First-principles data

1. amorphous InGaZnO4, Zn atom (bonded to 4 O; 3.66 Å from the defect) at interstitial H (charge -1; as H on metal; nearest metals Zn at 1.6 Å, Zn at 1.7 Å, In at 3.2 Å, In at 3.2 Å and Ga at 3.3 Å): r2SCAN (remark: not checked against measurements; a learned potential made the glass; usually not the lowest form at this charge; without the cell's charged background, about 0.2 eV higher per unit of positive charge; with the core hole its sign may differ) ΔEB(Zn 1s, initial state) with respect to the pristine-film Zn average 0.24 eV, initial-state Zn 1s core-level shift (CLS) from the same atom's binding energy in the pristine structure -0.03 eV
2. a-InGaZnO (In:Ga:Zn = 1:1:4), Zn atom (bonded to 4 O; 3.59 Å from the defect) at an O vacancy (charge +2; the missing O was bonded to 1 In, 1 Ga and 1 Zn; nearest metals In at 2.3 Å, Zn at 2.5 Å, Ga at 2.7 Å, In at 3.4 Å and In at 3.5 Å): r2SCAN (remark: not checked against measurements; a learned potential made the glass; without the cell's charged background, about 0.2 eV higher per unit of positive charge; with the core hole its sign may differ) ΔEB(Zn 1s, initial state) with respect to the pristine-film Zn average 0.52 eV, initial-state Zn 1s core-level shift (CLS) from the same atom's binding energy in the pristine structure 0.05 eV
3. amorphous In-Zn-O with In:Zn = 1:3, Zn atom (bonded to 4 O; 2.99 Å from the defect) at an O vacancy holding two H (charge +2; as one H on metal and a hydroxyl; the missing O was bonded to 1 In and 3 Zn; nearest metals Zn at 1.9 Å, Zn at 1.9 Å, In at 2.4 Å, Zn at 2.5 Å and Zn at 3.0 Å): r2SCAN (remark: not checked against measurements; a learned potential made the glass; without the cell's charged background, about 0.2 eV higher per unit of positive charge; with the core hole its sign may differ) ΔEB(Zn 1s, initial state) with respect to the pristine-film Zn average 0.01 eV, initial-state Zn 1s core-level shift (CLS) from the same atom's binding energy in the pristine structure 0.02 eV